Calculations on a zinc substitutional on cobalt in rhombohedral Co₃NiAs₃S₅ in R3, #146 (1 out of 6) with SevenNet-0 (machine-learned potential) yield an energy of substitution of 0.86 eV.
With HSE, we obtain for Li substituting for Ta in TaSi2 in P3212 (1 in 9) an energy of substitution of 2.61 eV.
Calculations on a magnesium substitutional on silicon in tetragonal ZrSiO₄ (zirconium silicate) in I4₁/amd, #141 (1 out of 6) with SevenNet-0 (machine-learned potential) yield an energy of substitution of 6.52 eV.
Calculations on a nickel substitutional on iridium in cubic intermetallic MgIrCuAl in F-43m, #216 (1 out of 8) with r²SCAN yield an energy of substitution of 0.92 eV.
Calculations on Pt substituting for Ni in Hf3Fe2Ni in P4/mmm (1 in 4) with AM05 (remark: doubtful: it includes the strain energy of another functional's geometry) yield an energy of substitution of -1.04 eV.
Calculations on a tin substitutional on antimony in tetragonal LiCu₂SbSe₄ in I-42m, #121 (1 out of 4) with r²SCAN yield an energy of substitution of -0.78 eV.
With r2SCAN+SOC, we obtain for a lead substitutional on bismuth in tetragonal intermetallic ZrPd₆Bi in P4/mmm, #123 (1 out of 4) (remark: doubtful: it includes the strain energy of another functional's geometry) an energy of substitution of -0.60 eV.
Calculations on a platinum substitutional on nickel in tetragonal palladium nickel germanide PdNiGe in P4/nmm, #129 (1 out of 8) with rev-vdW-DF2 (remark: doubtful: it includes the strain energy of another functional's geometry) yield an energy of substitution of 0.15 eV.
Calculations on Na substituting for Li in Li2Sn2Se3 in P-1 (1 in 10) with OFR2 (remark: doubtful: it includes the strain energy of another functional's geometry) yield an energy of substitution of 0.51 eV.
Calculations on a tellurium substitutional on sulfur (6-fold site) in ikunolite (Bi₄S₃) (1 out of 12) with r2SCAN+D3(BJ) yield an energy of substitution of 0.90 eV.
Calculations on a lead substitutional on indium in monoclinic indium aluminum arsenide InAl₂As₃ in Cc, #9 (1 out of 8) with r²SCAN (remark: doubtful) yield an energy of substitution of 1.51 eV.
With r2SCAN+SOC, we obtain for a silicon substitutional on germanium (9-fold site) in orthorhombic Ca₅Ge₃H in Fmmm, #69 (1 out of 12) (remark: doubtful: it includes the strain energy of another functional's geometry) an energy of substitution of 0.42 eV.
Calculations on a sulfur substitutional on selenium (next to 1 Hf and 2 Sn) in triclinic hafnium zirconium tin selenide Hf₂ZrSn₂Se₁₀ in P-1, #2 (1 out of 20) with rev-vdW-DF2 (remark: doubtful: it includes the strain energy of another functional's geometry) yield an energy of substitution of -0.30 eV.
With GGA-PBEsol, we obtain for a platinum substitutional on palladium (site 2 of 5) in tetragonal intermetallic ScNbPd₁₄ in P4/mmm, #123 (1 out of 28) an energy of substitution of 0.02 eV.
Calculations on a cadmium substitutional on silver in orthorhombic intermetallic Pd₅Au₂Ag in Pbam, #55 (1 out of 4) with GGA-PBEsol yield an energy of substitution of -0.98 eV.
With GGA-PBEsol, we obtain for a cadmium substitutional on scandium in orthorhombic scandium copper zirconium selenide ScCuZrSe₄ in Imma, #74 (1 out of 4) an energy of substitution of 3.88 eV.
With vdW-DF3-opt2, we obtain for Pt substituting for Pd (next to 3 Al and 8 Mg) in Mg4Pd2GaAl in P-6m2 (1 in 8) (remark: doubtful: it includes the strain energy of another functional's geometry) an energy of substitution of -0.79 eV.
With r2SCAN+rVV10, we obtain for a ruthenium substitutional on chromium in A15 Cr₃Ir (1 out of 24) an energy of substitution of -0.02 eV.
Calculations on Ga substituting for In in Sc2InAlC in P4/mmm (1 in 6) with r2SCAN+SOC (remark: doubtful: it includes the strain energy of another functional's geometry) yield an energy of substitution of -0.16 eV.
With r²SCAN, we obtain for an oxygen substitutional on sulfur in tetragonal CuBS₂ in I-42d, #122 (1 out of 16) an energy of substitution of -1.60 eV.
Calculations on a titanium substitutional on yttrium in monoclinic barium calcium yttrium telluride Ba₂CaYTe₄ in P2/m, #10 (1 out of 4) with r2SCAN+rVV10 (remark: doubtful: it includes the strain energy of another functional's geometry) yield an energy of substitution of 2.20 eV.
With HSE06+D3(BJ), we obtain for a cadmium substitutional on gallium (next to 1 Au and 4 Te) in triclinic gold gallium telluride AuGaTe₂ in P1, #1 (1 out of 8) (remark: doubtful: it includes the strain energy of another functional's geometry) an energy of substitution of 0.29 eV.
With GGA-PBEsol, we obtain for Ge substituting for Se in zinc-blende ZnSe in F-43m (1 in 16) (remark: doubtful) an energy of substitution of 3.73 eV.
With MS-B86bl, we obtain for a tungsten substitutional on niobium in cubic intermetallic NbV₂ in Fd-3m, #227 (1 out of 8) (remark: doubtful: it includes the strain energy of another functional's geometry) an energy of substitution of -0.06 eV.
Calculations on Sn substituting for Bi in Sc4ZrNi2Bi in Fmmm (1 in 4) with SevenNet-l3i5 (machine-learned potential) (remark: doubtful: it relaxed to a cell whose proportions differ from the given one's by over 8%) yield an energy of substitution of -0.21 eV.
Calculations on a cobalt substitutional on copper in stannite-type Cu₂ZnGeTe₄ (1 out of 8) with HSE (remark: doubtful: it includes the strain energy of another functional's geometry) yield an energy of substitution of 0.22 eV.
Calculations on arsenic on a lattice site in BC8 silicon (1 out of 64) with PET-OMat-S (machine-learned potential) yield an energy of substitution of 0.16 eV.
Calculations on a cobalt substitutional on ruthenium (next to 7 Ru and 6 Si) in orthorhombic ruthenium silicide Ru₅Si₃ in Pbam, #55 (1 out of 20) with GGA-PBEsol yield an energy of substitution of -0.14 eV.
Calculations on a lead substitutional on tin (site 1 of 5) in triclinic Sn₅Ge₂Si₅ in P1, #1 (1 out of 10) with TM (remark: doubtful: it includes the strain energy of another functional's geometry) yield an energy of substitution of 0.80 eV.
With r²SCAN, we obtain for a titanium substitutional on vanadium in trigonal vanadium molybdenum chromium nitride VMo₂CrN₄ in P3m1, #156 (1 out of 4) (remark: doubtful: it includes the strain energy of another functional's geometry) an energy of substitution of -1.07 eV.
With GGA-PBEsol, we obtain for a lead substitutional on germanium in CuAl2-type iron digermanide (1 out of 16) an energy of substitution of 1.50 eV.
With GGA-PBEsol, we obtain for a magnesium substitutional on indium in cubic intermetallic AuCu₄In in F-43m, #216 (1 out of 4) an energy of substitution of -0.72 eV.